the MoO3(100)/Ga2Te5(101) heterojunction was studied in r2SCAN+rVV10 with HSE06 band edges, where its band offset VBM(MoO3) − VBM(Ga2Te5) equals -3.19 eV and its band offset CBM(MoO3) − CBM(Ga2Te5) equals -1.49 eV.

the MgBr2(0001)/LiF(100) heterojunction was studied in r2SCAN+rVV10 with HSE06 band edges, where its band offset VBM(MgBr2) − VBM(LiF) equals 1.44 eV and its band offset CBM(MgBr2) − CBM(LiF) equals -4.95 eV.

Within r2SCAN+rVV10 with HSE06 band edges, Fm-3m KF(100) on P63mc BeO(10-10) is found to have a band offset VBM(KF) − VBM(BeO) of -1.74 eV and a band offset CBM(KF) − CBM(BeO) of -2.94 eV.

Within r2SCAN+rVV10 with HSE06 band edges, Ia-3 In2O3(100) on P-31m SrSb2O6(10-12) is found to have a band offset VBM(In2O3) − VBM(SrSb2O6) of 0.614 eV and a band offset CBM(In2O3) − CBM(SrSb2O6) of -1.64 eV.

the cubic ZnS(110)/PbSe(110) heterojunction was studied in r2SCAN+rVV10 with HSE06 band edges, where its band offset VBM(ZnS) − VBM(PbSe) equals -1.21 eV and its band offset CBM(ZnS) − CBM(PbSe) equals 1.89 eV.

Within r2SCAN+rVV10 with HSE06 band edges, the ZnSe(110)/IrP3(110) heterojunction is found to have a band offset VBM(ZnSe) − VBM(IrP3) of -1.57 eV and a band offset CBM(ZnSe) − CBM(IrP3) of 0.0743 eV.

the LiF(100)/Ho2O2Se(0001) heterojunction was studied in r2SCAN+rVV10 with HSE06 band edges (remark: 4f levels left out), where its band offset VBM(LiF) − VBM(Ho2O2Se) equals -5.46 eV and its band offset CBM(LiF) − CBM(Ho2O2Se) equals 3.42 eV.

C2/c LuNbO4(110) on P42/mnm SnO2(100) was studied in r2SCAN+rVV10 with HSE06 band edges, where its band offset VBM(LuNbO4) − VBM(SnO2) equals 0.992 eV and its band offset CBM(LuNbO4) − CBM(SnO2) equals 3.34 eV.

the MgSiN2(010)/Ta3N5(110) heterojunction was studied in r2SCAN+rVV10 with HSE06 band edges, where its band offset VBM(MgSiN2) − VBM(Ta3N5) equals -0.622 eV and its band offset CBM(MgSiN2) − CBM(Ta3N5) equals 2.73 eV.

the LiCl(100)/Ag2ZnSnS4(001) heterojunction was studied in r2SCAN+rVV10 with HSE06 band edges, where its band offset VBM(LiCl) − VBM(Ag2ZnSnS4) equals -2.75 eV and its band offset CBM(LiCl) − CBM(Ag2ZnSnS4) equals 3.82 eV.

Within r2SCAN+rVV10 with HSE06 band edges, the HgCdTe2(001) [zincblende (100)]/Sr4As2O(001) heterojunction is found to have a band offset VBM(HgCdTe2) − VBM(Sr4As2O) of 0.136 eV and a band offset CBM(HgCdTe2) − CBM(Sr4As2O) of -1.18 eV.

Within r2SCAN+rVV10 with HSE06 band edges, the rhombohedral Al2O3(0001)/SnSe(100) (Pnma) heterojunction is found to have a band offset VBM(Al2O3) − VBM(SnSe) of -2.21 eV and a band offset CBM(Al2O3) − CBM(SnSe) of 5.01 eV.

the ZrS3(001)/Ba2ZrS4(001) heterojunction was studied in r2SCAN+rVV10 with HSE06 band edges, where its band offset VBM(ZrS3) − VBM(Ba2ZrS4) equals -1.26 eV and its band offset CBM(ZrS3) − CBM(Ba2ZrS4) equals -0.651 eV.

Within r2SCAN+rVV10 with HSE06 band edges, the AlPO4(10-10)/Fe2O3(01-12) heterojunction, fit 2 is found to have a band offset VBM(AlPO4) − VBM(Fe2O3) of -3.35 eV and a band offset CBM(AlPO4) − CBM(Fe2O3) of 1.05 eV.

the cubic C(100)/BiGaO3(100) heterojunction was studied in r2SCAN+rVV10 with HSE06 band edges, where its band offset VBM(C) − VBM(BiGaO3) equals 1.57 eV and its band offset CBM(C) − CBM(BiGaO3) equals 3.93 eV.

the CaTiO3(010)/ZnGeN2(010) heterojunction was studied in r2SCAN+rVV10 with HSE06 band edges, where its band offset VBM(CaTiO3) − VBM(ZnGeN2) equals -0.979 eV and its band offset CBM(CaTiO3) − CBM(ZnGeN2) equals -0.316 eV.